DFT results

Within PBEsol, the (0001) surface of NbGe2 in P6422 (11.3 Å film) is found to have an average DOS within approximately ±0.2 eV of the Fermi level of 0.771 states/eV per atom.
FrNa2Li3P2 in R-3m was studied in BEEF-vdW, where its mh* (harmonic average over directions) equals 0.875 m_0.
Ta substituting for Nb (12-fold site) in Nb5Se4 in I4/m (1 in 15) was studied in MS1 (remark: doubtful: the average over energy may be far from the value at the Fermi level itself, and can even change the other way), where its average DOS within approximately ±0.4 eV of the Fermi level equals 0.524 states/eV per atom.
Within r2SCAN, a two-dimensional crystal of Sb6S4Te5 in C2/m (1L) (remark: doubtful: it includes the strain energy of another functional's geometry) is found to have a formation energy per atom of -0.12 eV atom⁻¹.
Within r2SCAN, an oxygen-for-fluorine substitution (next to 8 F, 1 La, 1 Na and 2 Sr) in NaSrLaF6 in P3 (doped with 5.56% oxygen) is found to have a total magnetization of the cell of 1 μ_B and a largest on-site spin moment of 0.904 μ_B.
Within B3LYP, gallium(I) chloride in C2/m is found to have a calculated largest energy gap near the Fermi level of 1.461 eV and a calculated HOMO-LUMO gap of 1.461 eV.
Within r²SCAN+SOC, a neutral vacant yttrium site (site 2 of 3) in SrY3Zn4 in P4/mmm (32-atom supercell) is found to have an average DOS within approximately ±0.4 eV of the Fermi level of 0.703 states/eV per atom.
Ba4Cu8TeSe7 in Pm was studied in PBEsol, where its mh* (harmonic average over directions) equals 0.265 m_0 and its E_mix (ref. BaCu2Te2 and BaCu2Se2, both Pnma) equals 13.77 meV/atom.